Computed values

With r²SCAN, we obtain for ErNiSi3 in Cmmm a per-axis rms displacement of Er atoms from equilibrium at 298 K of 0.064 Å, a per-axis rms displacement of Ni atoms from equilibrium at 298 K of 0.065 Å and a per-axis rms displacement of Si atoms from equilibrium at 298 K of 0.077 Å. With r²SCAN, we obtain for sodium cadmium phosphate in Pnma, No. 62 a Fröhlich coupling constant α for electrons of 2.35, an electron-polaron binding energy Eb of 134 meV, a polaronic electron mass of 0.71 m0 and a mean longitudinal optical phonon energy of 55 meV. With r2SCAN + SOC, we obtain for ZnSnSbAs in R3m, No. 160 (remark: The undoped crystal's own electrons and holes change the coefficient by 10 μV/K or more up to 10¹⁹ per cm³ at 300 K, up to 10²⁰ at 600 K and up to 10²⁰ at 900 K, and the second set's often at heavier doping and lower temperature too. Those values, of which some even have their sign reversed, hang on the overlap, and on giving electrons and holes the same relaxation time. r2SCAN can close a real gap. HSE06 gives these bands a gap of 0.24 eV) an undoped conductivity σ divided by scattering time τ at 300 K of 1.3 ×10¹⁸ per Ω m s, an undoped conductivity σ divided by scattering time τ at 600 K of 3.5 ×10¹⁸ per Ω m s and an undoped conductivity σ divided by scattering time τ at 900 K of 6.8 ×10¹⁸ per Ω m s. With HSE, we obtain for Zn4MnS5 in P3m1, No. 156 an ion-clamped dielectric constant of 5.11, a refractive index n of 2.26, a linear birefringence of 0.016, a sub-gap reflectivity R of 0.149 and an electronic part of the polarisability (αel) of 27.5 Å³ per formula unit. With r2SCAN+U, we obtain for Li2UBr6 in C2/m, No. 12 a phonon contribution to the Helmholtz free energy (T = 50 K) of 20 meV/atom, a phonon contribution to the Helmholtz free energy (T = 100 K) of 11 meV/atom, a phonon contribution to the Helmholtz free energy (T = 200 K) of -19 meV/atom, a phonon contribution to the Helmholtz free energy (T = 298 K) of -60 meV/atom, a phonon contribution to the Helmholtz free energy (T = 600 K) of -232 meV/atom and a phonon contribution to the Helmholtz free energy (T = 1000 K) of -519 meV/atom. Calculations on Gd2TiO5 in Pnma, No. 62 with r²SCAN yield an average linear thermal expansivity at T = 300 K of 7.4 ppm/°C, a linear thermal expansivity α averaged over the range 300–1000 K of 8.5 ppm/°C, a mean linear CTE at 300 K (full QHA) of 7.6 ppm/°C, a Grüneisen parameter γ at 300 K of 1.31, a thermal pressure coefficient at 300 K of 3.1 MPa/K and a zero-point volume expansion of 0.62 % of volume. Calculations on LiBa4CuO4(CO3)2 in I-42m, No. 121 with r²SCAN yield a no of 1.943 and a refractive index for light polarized along the c axis of 1.844. With r2SCAN + SOC, we obtain for mobile holes (h⁺) in Zr2Ni2InSb in I-42d, No. 122 (remark: The undoped crystal's own electrons and holes change the coefficient by 10 μV/K or more up to 10¹⁹ per cm³ at 600 K and up to 10²⁰ at 900 K, and the second set's often at heavier doping and lower temperature too. Those values, of which some even have their sign reversed, hang on the gap, and on giving electrons and holes the same relaxation time. HSE06 gives these bands a gap of 0.58 eV) a maximum power factor per unit relaxation time (PF/τ) at 300 K of 27 ×10¹⁰ W/(m K² s), a maximum power factor per unit relaxation time (PF/τ) at 600 K of 46 ×10¹⁰ W/(m K² s) and a maximum power factor per unit relaxation time (PF/τ) at 900 K of 54 ×10¹⁰ W/(m K² s). Calculations on mobile holes (h⁺) in benitoite (BaTiSi3O9) with r2SCAN + SOC yield a maximum power factor per unit relaxation time (PF/τ) at 300 K of 13 ×10¹⁰ W/(m K² s), a maximum power factor per unit relaxation time (PF/τ) at 600 K of 26 ×10¹⁰ W/(m K² s) and a maximum power factor per unit relaxation time (PF/τ) at 900 K of 31 ×10¹⁰ W/(m K² s). With r2SCAN+U, we obtain for MnGaTeO6 in C2/c, No. 15 (temperature: 300 K) an intragrain lattice thermal conductivity along a for a grain size of 100 nm of 7.0 W m-1 K-1, a b-axis lattice thermal conductivity of a single 100 nm grain of 5.4 W m-1 K-1 and a lattice thermal conductivity along the c axis within a single 100 nm grain of 4.3 W m-1 K-1. With r²SCAN, we obtain for Li2ZnGeO4 in Pc (remark: signs depend on the cell's orientation) a linear electrooptic coefficient r11 (ionic term) of -0.94 pm/V, a linear electrooptic coefficient r31 (ionic term) of 0.48 pm/V, a linear electrooptic coefficient r53 (ionic term) of 0.34 pm/V, a linear electrooptic coefficient r21 (ionic term) of 0.44 pm/V, a linear electrooptic coefficient r62 (ionic term) of 0.31 pm/V and a linear electrooptic coefficient r13 (ionic term) of -0.17 pm/V. With r²SCAN, we obtain for AgPd(BF4)F2 in P1, No. 1 a largest linear electro-optic coefficient of 32.9 pm/V, a largest EO figure of merit n³r of 206 pm/V and a maximum n³r/ε with ε along the applied field of 31.8 pm/V. With r2SCAN+U, we obtain for TlMnF4 in C2/c, No. 15 a mean vibrational wavenumber of the Tl sublattice of 45 cm⁻¹, a mean vibrational wavenumber of the Mn sublattice of 299 cm⁻¹ and a mean vibrational wavenumber of the F sublattice of 269 cm⁻¹. Calculations on holes in Ba2ScO3F in I4mm with HSE06 + SOC yield a thermopower at 600 K for a doping level of 1e+18 cm⁻³ of 729 uV/K, a thermopower at 600 K for a doping level of 1e+19 cm⁻³ of 530 uV/K, a thermopower at 600 K for a doping level of 1e+20 cm⁻³ of 334 uV/K and a thermopower at 600 K for a doping level of 1e+21 cm⁻³ of 154 uV/K. Calculations on Cu2FeGeS4 in I-42m (at 300 K) with r²SCAN yield an intragrain lattice thermal conductivity along a for a grain size of 100 nm of 4.1 W m-1 K-1, a b-axis lattice thermal conductivity of a single 100 nm grain of 4.1 W m-1 K-1 and a lattice thermal conductivity along the c axis within a single 100 nm grain of 3.6 W m-1 K-1. Calculations on DyAgSe2 in P212121 with r²SCAN (remark: without LO-TO splitting) yield a maximum zone-center phonon frequency (no LO-TO splitting) of 207 cm⁻¹.